| compound | symmetry | system | functional | result |
|---|---|---|---|---|
| Ir6Hf3In2Mg | Immm | - | r2SCAN meta-GGA | mean bond length at the In site for 8-fold coordination 2.811 Å |
| BiSc2LiO6 | R3 | at p = 8 GPa | WC | volume 11.3 Å³ per atom |
| AuIn2AsTe2 | I-4m2 | - | GGA-PBEsol | lowest zone-centre optic mode frequency (negative when imaginary) 21.46 1/cm |
| Sb2S2Te | R-3m | - | HSE06+D3(BJ) | computed smallest direct gap 1.187 eV |